DFT results

scalar-relativistic PBE0 predicts that the Ba + Ta system (two neutral atoms in free space) (lowest-lying state found, measured from the free-atom dissociation limit) (remark: not checked against measurements) has an interatomic potential at 0.4 Å of 8595.4 eV, an interatomic potential at 0.45 Å of 5937.4 eV, an interatomic potential at 0.5 Å of 4245.9 eV, an interatomic potential at 0.6 Å of 2326.2 eV, an interatomic potential at 0.7 Å of 1332.5 eV and an interatomic potential at 0.8 Å of 791.6 eV.
scalar-relativistic CCSD(T) predicts that an isolated pair of neutral Li and Hf atoms (lowest electronic state found, relative to the separate atoms) (remark: not checked against measurements) has an interatomic potential at 0.125 Å of 9115.2 eV, an interatomic potential at 0.15 Å of 6515.7 eV, an interatomic potential at 0.2 Å of 3605.5 eV, an interatomic potential at 0.25 Å of 2177.1 eV, an interatomic potential at 0.3 Å of 1413.2 eV and an interatomic potential at 0.35 Å of 964.2 eV.
scalar-relativistic Hartree-Fock predicts that the Ga + Hg system (two neutral atoms in free space) (lowest-lying state found, measured from the free-atom dissociation limit) (remark: not checked against measurements) has an interatomic potential at 0.8 Å of 526.7 eV, an interatomic potential at 0.9 Å of 328.5 eV, an interatomic potential at 1 Å of 210.0 eV, an interatomic potential at 1.1 Å of 133.5 eV, an interatomic potential at 1.2 Å of 85.25 eV and an interatomic potential at 1.3 Å of 55.03 eV.
scalar-relativistic PBE0 gives the Cr + Hg system (two neutral atoms in free space) (lowest-lying state found, measured from the free-atom dissociation limit) (remark: not checked against measurements) an interatomic potential at 2.2 Å of 1.097 eV, an interatomic potential at 2.4 Å of 0.237 eV and an interatomic potential at 2.6 Å of -0.105 eV.
scalar-relativistic Hartree-Fock gives the Cd + Ta system (two neutral atoms in free space) (lowest-lying state found, measured from the free-atom dissociation limit) (remark: not checked against measurements) an interatomic potential at 0.4 Å of 7846.5 eV, an interatomic potential at 0.45 Å of 5410.5 eV, an interatomic potential at 0.5 Å of 3824.6 eV, an interatomic potential at 0.6 Å of 2065.6 eV, an interatomic potential at 0.7 Å of 1184.1 eV and an interatomic potential at 0.8 Å of 694.1 eV.
scalar-relativistic Hartree-Fock predicts that the Si + I system (two neutral atoms in free space) (lowest-lying state found, measured from the free-atom dissociation limit) (remark: not checked against measurements) has an interatomic potential at 1.2 Å of 65.97 eV, an interatomic potential at 1.3 Å of 45.97 eV, an interatomic potential at 1.4 Å of 31.46 eV, an interatomic potential at 1.5 Å of 20.94 eV, an interatomic potential at 1.6 Å of 13.42 eV and an interatomic potential at 1.8 Å of 4.469 eV.
scalar-relativistic PBE0 gives the Te + Os system (two neutral atoms in free space) (lowest-lying state found, measured from the free-atom dissociation limit) (remark: not checked against measurements) an interatomic potential at 0.9 Å of 491.7 eV, an interatomic potential at 1 Å of 312.2 eV and an interatomic potential at 1.1 Å of 200.8 eV.
scalar-relativistic PBE0 gives an isolated pair of neutral Ga and Bi atoms (lowest electronic state found, relative to the separate atoms) (remark: not checked against measurements; lacks spin-orbit coupling, which matters here) an interatomic potential at 1.8 Å of 5.110 eV, an interatomic potential at 2 Å of 1.263 eV, an interatomic potential at 2.2 Å of -0.536 eV and an interatomic potential at 2.4 Å of -1.320 eV.
scalar-relativistic MP2 predicts that an isolated pair of neutral Li and Cl atoms (lowest electronic state found, relative to the separate atoms) (remark: not checked against measurements) has an interatomic potential at 0.125 Å of 2809.9 eV, an interatomic potential at 0.15 Å of 2084.8 eV, an interatomic potential at 0.2 Å of 1279.1 eV, an interatomic potential at 0.25 Å of 857.1 eV, an interatomic potential at 0.3 Å of 598.2 eV and an interatomic potential at 0.35 Å of 425.2 eV.
scalar-relativistic Hartree-Fock gives an isolated pair of neutral H and Cr atoms (lowest electronic state found, relative to the separate atoms) (remark: not checked against measurements) an interatomic potential at 0.05 Å of 4865.9 eV, an interatomic potential at 0.07 Å of 3094.0 eV, an interatomic potential at 0.1 Å of 1842.8 eV, an interatomic potential at 0.125 Å of 1305.4 eV, an interatomic potential at 0.15 Å of 974.3 eV and an interatomic potential at 0.2 Å of 596.4 eV.
scalar-relativistic Hartree-Fock gives an isolated pair of neutral Cl and Cr atoms (lowest electronic state found, relative to the separate atoms) (remark: not checked against measurements) an interatomic potential at 0.2 Å of 7859.3 eV, an interatomic potential at 0.25 Å of 5015.1 eV, an interatomic potential at 0.3 Å of 3288.7 eV, an interatomic potential at 0.35 Å of 2244.3 eV, an interatomic potential at 0.4 Å of 1581.6 eV and an interatomic potential at 0.45 Å of 1144.5 eV.
scalar-relativistic PBE0 gives the Fe + Ge system (two neutral atoms in free space) (lowest-lying state found, measured from the free-atom dissociation limit) (remark: not checked against measurements) an interatomic potential at 0.25 Å of 8739.1 eV, an interatomic potential at 0.3 Å of 5684.0 eV, an interatomic potential at 0.35 Å of 3908.8 eV, an interatomic potential at 0.4 Å of 2641.8 eV, an interatomic potential at 0.45 Å of 1821.9 eV and an interatomic potential at 0.5 Å of 1294.7 eV.
scalar-relativistic PBE0 predicts that a system of two uncharged Xe atoms in free space (lowest-lying state found, measured from the free-atom dissociation limit) (remark: the same calculation in r2SCAN missed its lab check on noble gases' repulsion below 80 eV) has an interatomic potential at 2.4 Å of 5.738 eV, an interatomic potential at 2.6 Å of 3.251 eV, an interatomic potential at 2.8 Å of 1.810 eV, an interatomic potential at 3 Å of 0.987 eV, an interatomic potential at 3.25 Å of 0.446 eV and an interatomic potential at 3.5 Å of 0.191 eV.
scalar-relativistic PBE0 predicts that the In + Tl system (two neutral atoms in free space) (lowest-lying state found, measured from the free-atom dissociation limit) (remark: not checked against measurements) has an interatomic potential at 0.9 Å of 527.3 eV, an interatomic potential at 1 Å of 336.9 eV and an interatomic potential at 1.1 Å of 220.2 eV.
scalar-relativistic MP2 gives the N + As system (two neutral atoms in free space) (lowest-lying state found, measured from the free-atom dissociation limit) (remark: not checked against measurements) an interatomic potential at 0.4 Å of 920.8 eV, an interatomic potential at 0.5 Å of 477.2 eV, an interatomic potential at 0.6 Å of 269.6 eV, an interatomic potential at 0.7 Å of 162.6 eV, an interatomic potential at 0.8 Å of 99.24 eV and an interatomic potential at 0.9 Å of 58.09 eV.
scalar-relativistic r²SCAN predicts that the Fe + Rb system (two neutral atoms in free space) (lowest-lying state found, measured from the free-atom dissociation limit) (remark: not checked against measurements) has an interatomic potential at 0.25 Å of 9895.2 eV, an interatomic potential at 0.3 Å of 6555.2 eV, an interatomic potential at 0.35 Å of 4367.6 eV, an interatomic potential at 0.4 Å of 2996.1 eV, an interatomic potential at 0.45 Å of 2139.7 eV and an interatomic potential at 0.5 Å of 1572.3 eV.